Computed values

According to HSE06, on the structure from r²SCAN+rVV10, of the electrons alone, at long wavelengths, Gd3InO6 [R-3] has a Δn of 0.026 and a refractive index of 1.939.
According to HSE06, Sc₂MnSe₄ [Fd3̄m, #227] has an ω_max(Γ) in HSE06 without LO-TO splitting of 302 cm^-1, a band strength A of the most intense infrared absorption with the HSE06 hybrid functional of 1552 km/mol per formula unit, a volume-normalized sum of all IR mode intensities calculated with HSE06 of 16.76 km/mol per Å³, a HSE06 IR intensity ratio I_max/ΣI of 53 % and a wavenumber of the most intense infrared band calculated with HSE06 of 206 cm^-1.
According to r2SCAN, RhZr₄Si [P4/mcc, #124] has an elastic shear modulus of 35 GPa and an E of 97 GPa.
At the r2SCAN level, MgLu₃C [Pm3̄m, #221] shows a K0 of 77 GPa.
At the Boltzmann equation in the hybrid HSE06, with W's mass set to 127.6 level, WCrFeO₆ [P4₂nm, #102] (temperature: 300, mass of: W, mass: 127.6) shows a mean relative phonon linewidth at 300 K (BTE, HSE06, one element's mass changed) of 2.47 %, an off-diagonal share of the phonon thermal conductivity at 300 K in an HSE06 BTE calculation with the mass of one atomic species changed of 6.76 %, a HSE06-BTE ratio of four-phonon to total scattering for heat-conducting modes at T = 300 K, with the mass of one atomic species altered of 8.4 % and a 50% heat accumulation mean free path Λ50 at 300 K from the Boltzmann transport equation (HSE06, mass substitution on one element) of 55.6 nm.
At the QSGW with the vertex level, KRbP₃ [Fmmm, #69] shows a QP energy gap at the vertex-corrected QSGW level of 2.11 eV and a minimum direct band gap from QSGW with vertex corrections of 2.11 eV.
At the r²SCAN+rVV10 level, CaRu2As2 [I4/mmm] shows a K0 of 111 GPa.
At the HSE06, on the structure from r²SCAN, of the electrons alone, at long wavelengths level, GaLaBaO₄ [P2₁2₁2₁, #19] shows a HSE06-calculated refractive-index anisotropy Δn of 0.021 and an index of refraction calculated with HSE06 of 1.960.
According to r²SCAN+rVV10, the hexagonal lanthanum oxide (011̄1) surface has an E_vac − E_VBM of 5.05 eV.
According to r2SCAN, Cr₂Ti [Fd3̄m, #227] has a r2SCAN λ⟨ω²⟩ with spin-orbit correction where applied of 221 meV², an α²F-weighted log-average phonon energy from r2SCAN, including any correction for SOC of 28.0 meV and a Jd (clean limit) of 0.00 MA/cm².
According to r²SCAN+D4, PtNb₂Te₆ [C2/m, #12] has a mean atomic volume of 27.7 Å³/atom.
According to r2SCAN, Nb₂HfC₃ [I4/mmm, #139] has a theoretical bandgap energy of 0.00 eV.
At the r²SCAN+rVV10 level, Cu2CdGeTe3S [Cm] shows an elastic shear modulus of 24 GPa and an E of 63 GPa.
At the r2SCAN level, the Y₃As₂Se (0 1 0) surface [Immm, #71] shows an E_surf of 0.70 J/m².
At the r2SCAN level, Ga₂SiO₅ [P1̄, #2] shows a lattice thermal conductivity κa at 300 K from r2SCAN BTE calculations of 8.66 W/m·K, a r2SCAN lattice thermal conductivity κL in the b direction at 300 K from the phonon Boltzmann equation of 7.67 W/m·K, a κph ∥ c (300 K, BTE, r2SCAN) of 8.25 W/m·K, a phonon mean free path at which the normalized cumulative κL reaches 0.5 (BTE with r2SCAN, T = 300 K) of 87.1 nm, an isotope-pure κph at T = 300 K, averaged over directions (BTE, r2SCAN) of 8.12 W/m·K and a τ_4ph⁻¹/τ_tot⁻¹ for heat-carrying modes (r2SCAN-BTE, T = 300 K) of 4.7 %.
According to r2SCAN, Al₂Ba₃Ge₃ [P6̄2m, #189] has a net magnetization of 0.00 μB/atom.